1. SiMe3Cl adsorbed on bare monoclinic WO3(001), molecularly adsorbed at 0.92 per nm²: rev-vdW-DF2//r2SCAN+rVV10 (remark: not checked against measurements) adsorption energy E_ads (negative = exothermic) -0.62 eV
2. NH2 on clean monoclinic ZrO2(-111), molecularly adsorbed at 0.75 per nm²: r2SCAN+rVV10 (remark: not checked against measurements) adsorption energy E_ads (negative = exothermic) -1.25 eV
3. cyclo[C(CH2CH3)CH2CH2CH2CH] adsorbed on δ-phase Ni2Si(100) with Ni termination (axes b < a < c): optB88-vdW//rev-vdW-DF2 (remark: the same calculation in rev-vdW-DF2 missed its lab check) E_ads (negative if bound) -1.65 eV, ΔEf [CH4(g)/H2(g) reference] 4.23 eV
4. AlF2I on Al-terminated Al3Ti(110): RPBE//rev-vdW-DF2 (remark: the same calculation in rev-vdW-DF2 missed its lab check) E_ads (negative if bound) -1.53 eV, ΔE_form (ref. Al(s), HF(g), HI(g), H2(g)) -4.76 eV
5. SiI4 adsorbate on a clean TiN(100) substrate, molecularly adsorbed at 0.86 per nm²: r2SCAN+rVV10 (remark: this method missed its lab check; partly dissociated, with a bond stretched by over 18%; at best metastable, as a reacted form is lower in r2SCAN+rVV10) adsorption energy E_ads (negative = exothermic) -3.56 eV
6. CF2 on chlorinated monoclinic HfO2(-111) with 2.3 singly coordinated (terminal) and 6.9 bridging Cl per nm², molecularly adsorbed at 0.76 per nm²: r2SCAN+rVV10 (remark: not checked against measurements; at best metastable, as a reacted form is lower in r2SCAN+rVV10) adsorption energy E_ads (negative = exothermic) -0.45 eV
7. TaF5 adsorbed on bare C54-TiSi2(001), coverage 0.64 per nm², intact: rev-vdW-DF2 (remark: not checked against measurements; the thin slab distorts; counts from the monomer, though the vapour can be largely dimers; the surface is metastable, as it has a lower form; at best metastable, as a reacted form is lower in r2SCAN+rVV10) adsorption energy E_ads (negative = exothermic) -2.36 eV
8. HCN adsorbed on Si-terminated tetragonal WSi2(112): r2SCAN+rVV10//rev-vdW-DF2 (remark: the same calculation in rev-vdW-DF2 missed its lab check; the surface itself rearranges) E_ads (negative if bound) -1.77 eV, formation energy referenced to gas-phase CH4, NH3 and H2 1.81 eV